First-principles data

| Crystal | Space group | Functional | Remark | Mixing enthalpy with respect to C2/m Hf2TiS2Se4 and C2/m Zr2TiS2Se4 [meV atom⁻¹] |
|---|---|---|---|---|
| triclinic HfZrTiS2Se4 | P-1, #2 | HSE06+D3(BJ) | doubtful: it includes the strain energy of another functional's geometry | 0.174 |